Simulation summary

Q: What does DFT-r2SCAN give for SrZnAsO [P-3m1]?
A: The fixed-lattice dE_VBM/dT at 300 K is 0.04 meV/K, the zero-point shift ΔE_VBM without lattice expansion is 50 meV and the valence band edge shift at 300 K (fixed lattice) is 50 meV.

Task: estimate the DFT-r2SCAN result for VOF3 [P2_1/c].
Answer: conduction band edge slope dE_c/dT at 300 K with fixed lattice parameters -0.58 meV/K, conduction band edge shift due to zero-point motion in a fixed cell -508 meV and CBM renormalization at 300 K without thermal expansion -639 meV

Q: What does DFT-r2SCAN give for otavite (CdCO3)?
A: The fixed-lattice dE_VBM/dT at 300 K is 0.48 meV/K, the zero-point shift ΔE_VBM without lattice expansion is 274 meV and the valence band edge shift at 300 K (fixed lattice) is 363 meV.

Task: estimate the DFT-r2SCAN result for Rb6Au2I3Br [C2/m].
Answer: conduction band edge slope dE_c/dT at 300 K with fixed lattice parameters -0.25 meV/K, conduction band edge shift due to zero-point motion in a fixed cell -60 meV and CBM renormalization at 300 K without thermal expansion -121 meV

Q: What does DFT-r2SCAN give for tetragonal BaO2?
A: The fixed-lattice dE_VBM/dT at 300 K is 0.29 meV/K, the zero-point shift ΔE_VBM without lattice expansion is 298 meV and the valence band edge shift at 300 K (fixed lattice) is 338 meV.

Q: What does DFT-r2SCAN give for Ag2CdGeS4 [Pna2_1]?
A: The fixed-lattice dE_VBM/dT at 300 K is 0.09 meV/K, the zero-point shift ΔE_VBM without lattice expansion is 46 meV and the valence band edge shift at 300 K (fixed lattice) is 57 meV.

Q: What does DFT-r2SCAN give for BS2 [P21/c]?
A: The fixed-lattice dE_VBM/dT at 300 K is 0.25 meV/K, the zero-point shift ΔE_VBM without lattice expansion is 56 meV and the valence band edge shift at 300 K (fixed lattice) is 117 meV.

Task: estimate the DFT-r2SCAN result for AgAuP3 [C2/m] (remark: By 300 K the gap moves by over half of itself, which is too much for a theory of second order).
Answer: conduction band edge slope dE_c/dT at 300 K with fixed lattice parameters 0.05 meV/K, conduction band edge shift due to zero-point motion in a fixed cell -13 meV and CBM renormalization at 300 K without thermal expansion 5 meV